Computed values

Compound, Case, Theory, Remark, ¹¹⁵In C_Q [MHz], Quadrupolar asymmetry
amorphous InGaZnO4, "In atom (with a share of the trapped electrons; neighbours O at 2.13, 2.16, 2.26, 2.34 and 2.47 Å; nearest metal In at 2.96 Å; 3.86 Å from the defect) at an O vacancy holding one H (charge -1; as H on metal; the missing O was bonded to 3 In; nearest metals In at 1.9 Å, In at 2.0 Å, In at 2.2 Å, Zn at 3.0 Å and In at 3.1 Å)", HSE06 on r²SCAN geometries, "such values missed their lab check, which had only other elements; a learned potential made the glass; it may ionize in a larger cell; metals trap two of the electrons, and in HSE06 such forms are almost never as stable as charge +1", -237, 0.69